DFT results

triclinic C9H10N2O (space group P-1) | r2SCAN+rVV10 shifted to the HSE06 gap | refractive index at long wavelengths: 1.83 | electronic permittivity: 3.35 | refractive index at 589 nm: 1.89 | birefringence at long wavelengths: 0.467 | birefringence at 589 nm: 0.550 | Abbe number: 16
monoclinic Ta2La5O12 (space group C2/m) | r2SCAN shifted to the HSE06 gap | refractive index at long wavelengths: 2.16 | electronic permittivity: 4.66 | refractive index at 589 nm: 1.97 | birefringence at long wavelengths: 0.331 | birefringence at 589 nm: 0.356 | onset of direct absorption at 1 per μm: 1.69 eV
BaSi(PO4)2 (space group R-3m) | r2SCAN shifted to the HSE06 gap | refractive index at long wavelengths: 1.62 | electronic permittivity: 2.64 | refractive index at 589 nm: 1.63 | birefringence at long wavelengths: 0.019 | birefringence at 589 nm: 0.020 | Abbe number: 80
monoclinic BaLiKBr4 (space group P2_1/m) | r2SCAN+rVV10 shifted to the HSE06 gap | refractive index at long wavelengths: 1.76 | electronic permittivity: 3.09 | refractive index at 589 nm: 1.79 | birefringence at long wavelengths: 0.028 | birefringence at 589 nm: 0.029 | Abbe number: 35
HgTiCl3 (space group P-1) | r2SCAN+U+rVV10 shifted to the HSE06 gap | refractive index at long wavelengths: 2.11 | electronic permittivity: 4.45 | refractive index at 589 nm: 2.20 | birefringence at long wavelengths: 0.180 | birefringence at 589 nm: 0.284 | onset of direct absorption at 1 per μm: 1.44 eV
triclinic RbAgS2O8 (space group P-1) | r2SCAN shifted to the HSE06 gap | refractive index at long wavelengths: 2.12 | electronic permittivity: 4.48 | refractive index at 589 nm: 2.72 | birefringence at long wavelengths: 0.791 | birefringence at 589 nm: 1.702 | onset of direct absorption at 1 per μm: 2.32 eV
NaHoP2O7 (space group P21/c) | r2SCAN shifted to the HSE06 gap | refractive index at long wavelengths: 1.57 | electronic permittivity: 2.48 | refractive index at 589 nm: 1.59 | birefringence at long wavelengths: 0.007 | birefringence at 589 nm: 0.008 | Abbe number: 75
Fr2PtH4 (space group I4/mmm) | r2SCAN+rVV10 shifted to the HSE06 gap | refractive index at long wavelengths: 1.83 | electronic permittivity: 3.34 | refractive index at 589 nm: 1.89 | birefringence at long wavelengths: 0.002 | birefringence at 589 nm: 0.020 | Abbe number: 18
K2Tm(CO3)(PO4) (space group P21/m) | r2SCAN shifted to the HSE06 gap | refractive index at long wavelengths: 1.53 | electronic permittivity: 2.34 | refractive index at 589 nm: 1.54 | birefringence at long wavelengths: 0.066 | birefringence at 589 nm: 0.070 | Abbe number: 69
orthorhombic CrSe3O8H (space group Pnma) | r2SCAN+U shifted to the HSE06 gap | refractive index at long wavelengths: 1.82 | electronic permittivity: 3.31 | refractive index at 589 nm: 1.85 | birefringence at long wavelengths: 0.096 | birefringence at 589 nm: 0.106 | Abbe number: 34
monoclinic SrICl (space group P2_1/m) | r2SCAN+rVV10 shifted to the HSE06 gap | refractive index at long wavelengths: 1.81 | electronic permittivity: 3.27 | refractive index at 589 nm: 1.85 | birefringence at long wavelengths: 0.031 | birefringence at 589 nm: 0.038 | Abbe number: 30
rhombohedral PaNaAs2 (space group R-3m) | r2SCAN+rVV10 shifted to the HSE06 gap | refractive index at long wavelengths: 3.32 | electronic permittivity: 11.0 | refractive index at 589 nm: 5.28 | birefringence at long wavelengths: 0.629 | birefringence at 589 nm: 2.432 | onset of direct absorption at 1 per μm: 1.87 eV
monoclinic WNiZn2O6 (space group P2_1/c) | r2SCAN+U shifted to the HSE06 gap | refractive index at long wavelengths: 2.30 | electronic permittivity: 5.30 | refractive index at 589 nm: 2.40 | birefringence at long wavelengths: 0.125 | birefringence at 589 nm: 0.150 | Abbe number: 17
C12H18Cd3N12O2S4 (space group P-1) | r2SCAN+rVV10 shifted to the HSE06 gap | refractive index at long wavelengths: 1.81 | electronic permittivity: 3.27 | refractive index at 589 nm: 1.85 | birefringence at long wavelengths: 0.194 | birefringence at 589 nm: 0.216 | Abbe number: 28
orthorhombic CaBi2O10P2 (space group Fdd2) | r2SCAN shifted to the HSE06 gap + SOC | refractive index at long wavelengths: 1.96 | electronic permittivity: 3.85 | refractive index at 589 nm: 2.06 | birefringence at long wavelengths: 0.073 | birefringence at 589 nm: 0.144 | onset of direct absorption at 1 per μm: 2.70 eV
orthorhombic InLiK2P2 (space group Ibam) | r2SCAN+rVV10 shifted to the HSE06 gap | refractive index at long wavelengths: 2.56 | electronic permittivity: 6.54 | refractive index at 589 nm: 2.93 | birefringence at long wavelengths: 0.147 | birefringence at 589 nm: 0.231 | onset of direct absorption at 1 per μm: 2.24 eV
monoclinic BiSr4Se2I (space group P2/m) | r2SCAN+rVV10 shifted to the HSE06 gap | refractive index at long wavelengths: 2.54 | electronic permittivity: 6.44 | refractive index at 589 nm: 2.83 | birefringence at long wavelengths: 0.122 | birefringence at 589 nm: 0.292 | onset of direct absorption at 1 per μm: 0.72 eV
tetragonal MoNbMnO6 (space group P4_2nm) | r2SCAN+U shifted to the HSE06 gap | refractive index at long wavelengths: 2.62 | electronic permittivity: 6.89 | refractive index at 589 nm: 3.30 | birefringence at long wavelengths: 0.238 | birefringence at 589 nm: 0.946 | onset of direct absorption at 1 per μm: 1.88 eV
tetragonal RaB2C2 (space group I4/mcm) | r2SCAN shifted to the HSE06 gap | refractive index at long wavelengths: 3.38 | electronic permittivity: 11.5 | refractive index at 589 nm: 1.90 | birefringence at long wavelengths: 1.021 | birefringence at 589 nm: 0.824 | onset of direct absorption at 1 per μm: 1.11 eV
tetragonal In2FeTe4 (space group I-42m) | r2SCAN+rVV10 shifted to the HSE06 gap | refractive index at long wavelengths: 2.90 | electronic permittivity: 8.40 | refractive index at 589 nm: 3.62 | birefringence at long wavelengths: 0.089 | birefringence at 589 nm: 0.179 | onset of direct absorption at 1 per μm: 1.66 eV
trigonal MnTlAs3S6 (space group P31c) | r2SCAN shifted to the HSE06 gap | refractive index at long wavelengths: 2.55 | electronic permittivity: 6.51 | refractive index at 589 nm: 2.77 | birefringence at long wavelengths: 0.248 | birefringence at 589 nm: 0.368 | onset of direct absorption at 1 per μm: 2.55 eV
hexagonal In2BP3O12 (space group P6_3/m) | r2SCAN shifted to the HSE06 gap | refractive index at long wavelengths: 1.62 | electronic permittivity: 2.64 | refractive index at 589 nm: 1.64 | birefringence at long wavelengths: 0.000 | birefringence at 589 nm: 0.000 | Abbe number: 70
tetragonal Ga3LiI4 (space group I4/mmm) | r2SCAN+rVV10 shifted to the HSE06 gap | refractive index at long wavelengths: 2.73 | electronic permittivity: 7.47 | refractive index at 589 nm: 3.19 | birefringence at long wavelengths: 0.068 | birefringence at 589 nm: 0.111 | onset of direct absorption at 1 per μm: 1.87 eV
monoclinic C10H8CdCl4N2 (space group P2_1/c) | r2SCAN+rVV10 shifted to the HSE06 gap | refractive index at long wavelengths: 1.80 | electronic permittivity: 3.26 | refractive index at 589 nm: 1.84 | birefringence at long wavelengths: 0.315 | birefringence at 589 nm: 0.348 | Abbe number: 28
orthorhombic PdCdCuO4 (space group Imma) | r2SCAN shifted to the HSE06 gap | refractive index at long wavelengths: 2.51 | electronic permittivity: 6.28 | refractive index at 589 nm: 2.73 | birefringence at long wavelengths: 0.129 | birefringence at 589 nm: 0.127 | onset of direct absorption at 1 per μm: 2.61 eV
triclinic C16H16ClNO2 (space group P-1) | r2SCAN+rVV10 shifted to the HSE06 gap | refractive index at long wavelengths: 1.80 | electronic permittivity: 3.23 | refractive index at 589 nm: 1.85 | birefringence at long wavelengths: 0.395 | birefringence at 589 nm: 0.456 | Abbe number: 18
monoclinic C8H6BrNS2 (space group P2_1) | r2SCAN+rVV10 shifted to the HSE06 gap | refractive index at long wavelengths: 1.96 | electronic permittivity: 3.84 | refractive index at 589 nm: 2.04 | birefringence at long wavelengths: 0.552 | birefringence at 589 nm: 0.666 | Abbe number: 15
O-form P2O5 | r2SCAN shifted to the HSE06 gap | refractive index at long wavelengths: 1.57 | electronic permittivity: 2.47 | refractive index at 589 nm: 1.58 | birefringence at long wavelengths: 0.047 | birefringence at 589 nm: 0.049 | Abbe number: 84 [experimental value: refractive index = 1.578 (O-form, orthorhombic, at 589 nm, middle principal value), size of the birefringence = 0.044 (orthorhombic (metastable))]
ZnTeO3 (space group P21/c) | r2SCAN shifted to the HSE06 gap | refractive index at long wavelengths: 2.02 | electronic permittivity: 4.06 | refractive index at 589 nm: 2.07 | birefringence at long wavelengths: 0.118 | birefringence at 589 nm: 0.128 | Abbe number: 24
monoclinic Zr4Sr3BaSe12 (space group Pm) | r2SCAN+rVV10 shifted to the HSE06 gap | refractive index at long wavelengths: 2.90 | electronic permittivity: 8.38 | refractive index at 589 nm: 3.45 | birefringence at long wavelengths: 0.223 | birefringence at 589 nm: 0.623 | onset of direct absorption at 1 per μm: 1.51 eV
Cs2CdBr2F2 (space group I4/mmm) | r2SCAN+rVV10 shifted to the HSE06 gap | refractive index at long wavelengths: 1.72 | electronic permittivity: 2.96 | refractive index at 589 nm: 1.75 | birefringence at long wavelengths: 0.083 | birefringence at 589 nm: 0.094 | Abbe number: 40
Ba2Bi (space group P4/nmm) | r2SCAN+rVV10 shifted to the HSE06 gap | refractive index at long wavelengths: 3.61 | electronic permittivity: 13.0 | refractive index at 589 nm: 3.48 | birefringence at long wavelengths: 0.056 | birefringence at 589 nm: 0.646 | onset of direct absorption at 1 per μm: 0.67 eV